{"compound": "triclinic Sr6YMn(BO3)6", "space_group": "P-1, #2", "method": "r²SCAN+U", "centroid of the Sr-projected phonon DOS [1/cm]": 136, "centroid of the Y-projected phonon DOS [1/cm]": 185, "centroid of the Mn-projected phonon DOS [1/cm]": 283, "centroid of the B-projected phonon DOS [1/cm]": 896, "centroid of the O-projected phonon DOS [1/cm]": 465}
{"compound": "orthorhombic Ba2MnSe3", "space_group": "Pnma, #62", "method": "r²SCAN+rVV10", "centroid of the Ba-projected phonon DOS [1/cm]": 87, "centroid of the Mn-projected phonon DOS [1/cm]": 165, "centroid of the Se-projected phonon DOS [1/cm]": 124}
{"compound": "BaLaCuS3", "space_group": "Pnma", "method": "r²SCAN+rVV10", "centroid of the Ba-projected phonon DOS [1/cm]": 90, "centroid of the La-projected phonon DOS [1/cm]": 116, "centroid of the Cu-projected phonon DOS [1/cm]": 111, "centroid of the S-projected phonon DOS [1/cm]": 223}
{"compound": "orthorhombic La3Ru", "space_group": "Pnma, #62", "method": "r2SCAN", "centroid of the La-projected phonon DOS [1/cm]": 77, "centroid of the Ru-projected phonon DOS [1/cm]": 73}
{"compound": "monoclinic Ba2Zn2P3", "space_group": "C2/m, #12", "method": "r²SCAN+rVV10", "centroid of the Ba-projected phonon DOS [1/cm]": 93, "centroid of the Zn-projected phonon DOS [1/cm]": 128, "centroid of the P-projected phonon DOS [1/cm]": 235}
{"compound": "HfSnSe4", "space_group": "C2/m", "method": "r²SCAN+rVV10", "centroid of the Hf-projected phonon DOS [1/cm]": 91, "centroid of the Sn-projected phonon DOS [1/cm]": 120, "centroid of the Se-projected phonon DOS [1/cm]": 142}
{"compound": "orthorhombic CrVO5", "space_group": "Pnma, #62", "method": "r²SCAN+U", "centroid of the Cr-projected phonon DOS [1/cm]": 450, "centroid of the V-projected phonon DOS [1/cm]": 303, "centroid of the O-projected phonon DOS [1/cm]": 439}
{"compound": "monoclinic YInBr6", "space_group": "C2, #5", "method": "r²SCAN+rVV10", "centroid of the Y-projected phonon DOS [1/cm]": 143, "centroid of the In-projected phonon DOS [1/cm]": 121, "centroid of the Br-projected phonon DOS [1/cm]": 106}
{"compound": "orthorhombic Ba2BiVO6", "space_group": "Cmc21, #36", "method": "r2SCAN", "centroid of the Ba-projected phonon DOS [1/cm]": 99, "centroid of the Bi-projected phonon DOS [1/cm]": 110, "centroid of the V-projected phonon DOS [1/cm]": 415, "centroid of the O-projected phonon DOS [1/cm]": 379}
{"compound": "Ba2LaF6", "space_group": "Immm", "method": "r2SCAN", "average phonon frequency ⟨ω⟩ [1/cm]": 184, "Debye temperature Θ_D based on the mean phonon frequency ⟨ω⟩ [K]": 352, "widest gap in the phonon density of states [1/cm]": 0, "zero-point vibrational energy [meV/atom]": 34.2, "constant-volume specific heat (Cv, 298 K) [kJ/(kg K)]": 0.395}
{"compound": "monoclinic Ag2In2Te3S", "space_group": "C2, #5", "method": "r²SCAN+rVV10", "centroid of the Ag-projected phonon DOS [1/cm]": 74, "centroid of the In-projected phonon DOS [1/cm]": 117, "centroid of the Te-projected phonon DOS [1/cm]": 109, "centroid of the S-projected phonon DOS [1/cm]": 242}
{"compound": "monoclinic SrP3", "space_group": "C2/m, #12", "method": "r2SCAN", "centroid of the Sr-projected phonon DOS [1/cm]": 110, "centroid of the P-projected phonon DOS [1/cm]": 275}
{"compound": "monoclinic LiH3As2O7", "space_group": "C2/m, #12", "method": "r2SCAN", "centroid of the Li-projected phonon DOS [1/cm]": 367, "centroid of the H-projected phonon DOS [1/cm]": 1640, "centroid of the As-projected phonon DOS [1/cm]": 316, "centroid of the O-projected phonon DOS [1/cm]": 485}
{"compound": "dwornikite (NiSO4·H2O)", "method": "r²SCAN+U", "centroid of the Ni-projected phonon DOS [1/cm]": 217, "centroid of the H-projected phonon DOS [1/cm]": 1701, "centroid of the S-projected phonon DOS [1/cm]": 690, "centroid of the O-projected phonon DOS [1/cm]": 515}
{"compound": "Ti4C3N", "space_group": "Pm-3m", "method": "r2SCAN", "centroid of the Ti-projected phonon DOS [1/cm]": 296, "centroid of the C-projected phonon DOS [1/cm]": 601, "centroid of the N-projected phonon DOS [1/cm]": 518}
{"compound": "orthorhombic CsNaTiO3", "space_group": "Cmcm, #63", "method": "r2SCAN", "centroid of the Cs-projected phonon DOS [1/cm]": 78, "centroid of the Na-projected phonon DOS [1/cm]": 194, "centroid of the Ti-projected phonon DOS [1/cm]": 346, "centroid of the O-projected phonon DOS [1/cm]": 397}
{"compound": "rhombohedral Ge5Te6", "space_group": "R-3m, #166", "method": "r²SCAN+rVV10", "centroid of the Ge-projected phonon DOS [1/cm]": 112, "centroid of the Te-projected phonon DOS [1/cm]": 96}
{"compound": "monoclinic SrHfF6", "space_group": "P21/c, #14", "method": "r2SCAN", "centroid of the Sr-projected phonon DOS [1/cm]": 138, "centroid of the Hf-projected phonon DOS [1/cm]": 168, "centroid of the F-projected phonon DOS [1/cm]": 288}
{"compound": "rhombohedral Bi2SeS2", "space_group": "R-3m, #166", "method": "r²SCAN+rVV10", "centroid of the Bi-projected phonon DOS [1/cm]": 74, "centroid of the Se-projected phonon DOS [1/cm]": 116, "centroid of the S-projected phonon DOS [1/cm]": 196}
{"compound": "tetragonal KNiPS4", "space_group": "P42/mnm, #136", "method": "r²SCAN+rVV10", "centroid of the K-projected phonon DOS [1/cm]": 103, "centroid of the Ni-projected phonon DOS [1/cm]": 211, "centroid of the P-projected phonon DOS [1/cm]": 414, "centroid of the S-projected phonon DOS [1/cm]": 252}
{"compound": "tetragonal MgFeRhO4", "space_group": "P4122, #91", "method": "r²SCAN+U", "centroid of the Mg-projected phonon DOS [1/cm]": 339, "centroid of the Fe-projected phonon DOS [1/cm]": 264, "centroid of the Rh-projected phonon DOS [1/cm]": 258, "centroid of the O-projected phonon DOS [1/cm]": 469}
{"compound": "TeSe2", "space_group": "C2", "method": "r²SCAN+rVV10", "centroid of the Te-projected phonon DOS [1/cm]": 96, "centroid of the Se-projected phonon DOS [1/cm]": 125}
{"compound": "monoclinic ZrTiS4", "space_group": "C2/m, #12", "method": "r²SCAN+rVV10", "centroid of the Zr-projected phonon DOS [1/cm]": 152, "centroid of the Ti-projected phonon DOS [1/cm]": 184, "centroid of the S-projected phonon DOS [1/cm]": 251}
{"compound": "trigonal CsAu3S2", "space_group": "P-3m1, #164", "method": "r²SCAN+rVV10", "centroid of the Cs-projected phonon DOS [1/cm]": 51, "centroid of the Au-projected phonon DOS [1/cm]": 72, "centroid of the S-projected phonon DOS [1/cm]": 281}